Computed values

SbAlTe3 (P-1), (100) surface, 8.1 Å film | PBEsol | E_vac − E_CBM 4.18 eV
La₄NP₂Bi (Cmcm), neutral point defect V(La) (next to 2 N), supercell of 32 atoms | r²SCAN+SOC | density of electronic states g(E) within roughly 0.4 eV on either side of the Fermi level 0.195 states/eV per atom
LaPdSi (P6₃/mmc), point defect Sn(Si), 1/8 substitution | optPBE-vdW | density of electronic states g(E) within roughly 0.4 eV on either side of the Fermi level 0.804 states/eV per atom
hexagonal yttrium disilicide, point defect Cu(Si), 1/16 substitution | TM (remark: doubtful: it includes the strain energy of another functional's geometry) | substitution energy -1.19 eV
nickel aluminate (I4₁/amd), point defect Ru(Al), 1/8 substitution | PBEsol | lattice constant a 5.736 Å | c-axis length 8.118 Å | average bond length at the dopant site (6 nearest neighbors) 2.035 Å | change in cell volume per atom 1.616 %
SnGe₅SeTe₅ (P1), point defect Sb(Sn), 1/4 substitution | HSE06 (remark: doubtful: it includes the strain energy of another functional's geometry) | substitution energy 1.31 eV
Ag2MnCr2S6 (C2/m), (110) surface, 10.1 Å film | PBEsol+SOC | total magnetic moment per atom 0.82 μB per atom
LaYRh₂Ge₄ (C2/m), point defect Pb(Ge) (site 2 of 3), 1/16 substitution | r2SCAN | lattice constant b 8.984 Å | c-axis length 4.385 Å | average bond length at the dopant site (3 nearest neighbors) 2.698 Å | change in cell volume per atom 1.919 %
gallium(II) sulfide (R3̄m), point defect Hf(Ga), 1/14 substitution | HSE06+D3(BJ) (remark: doubtful: it includes the strain energy of another functional's geometry) | substitution energy 1.01 eV
LaY₂Cu₂Al₇ (C2/m) | r2SCAN | lattice constant a 9.581 Å | lattice constant b 5.531 Å | c-axis length 9.114 Å
V3S4 (C2/m) | PBEsol+SOC (remark: not the ground state) | density of electronic states g(E) within roughly 0.2 eV on either side of the Fermi level 0.538 states/eV per atom | largest on-site spin moment 1.464 μB | maximum absolute local orbital moment 0.019 μB
Ta₄Cr₇Mo (C222₁), mid pair | r2SCAN | density of electronic states g(E) within roughly 0.4 eV on either side of the Fermi level 0.955 states/eV per atom | energy of the pair relative to the two isolated defects -0.052 eV
Pd2Ni (I4/mmm), (001) surface, 10.9 Å film | PBEsol | electron work function 5.14 eV
ilmenite-type nickel titanate, K-on-Ti substitution, 1 in 8 | r²SCAN+rVV10 (remark: not the ground state) | total magnetization of the cell 13 μB | largest on-site spin moment 1.649 μB
InSbSe₂(112̄0) surface (R3̄m), 6.2 Å slab | r²SCAN+rVV10+SOC | E_vac − E_CBM 3.95 eV
MnAu₄Ag(101) surface (P4/mmm), 9.4 Å slab | SCAN+rVV10 (remark: not the ground state) | electron work function 4.93 eV
InSiO₃(112̄0) surface (P3̄1m), 9.5 Å slab | r²SCAN+D4 | E_vac − E_CBM 4.44 eV
InGaP₂ (Cm) | LDA (remark: doubtful: it includes the strain energy of another functional's geometry) | formation energy per atom -0.28 eV/atom
W3Mo2S6Se4 (Cm), sheet, 1 layer | HISS | calculated band gap 2.17 eV
SrBi₂SnO₆ (R3) | HSE06 | calculated widest DOS gap near the Fermi level EF 4.054 eV | calculated energy gap between occupied and unoccupied states 4.054 eV
zinc oxide (F4̄3m), point defect Pd(Zn), 1/16 substitution | PBEsol+U | calculated widest DOS gap near the Fermi level EF 0.346 eV [expt.: undoped ZnO (zinc blende, F-43m): band gap 3.27 eV]
Bi3Se3O (P63/m), neutral Bi-on-Se antisite, 28-atom cell | r2SCAN (remark: doubtful) | density of electronic states g(E) within roughly 0.4 eV on either side of the Fermi level 0.270 states/eV per atom
V₃Co₅ (Cmmm) | r2SCAN | density of electronic states g(E) within roughly 0.4 eV on either side of the Fermi level 0.911 states/eV per atom | spin polarization near the Fermi level 4.60 % | largest on-site spin moment 1.072 μB
CrIr₃ (P6₃/mmc), neutral point defect V(Cr), supercell of 24 atoms | PBEsol (remark: doubtful) | total magnetization of the cell 0.000 μB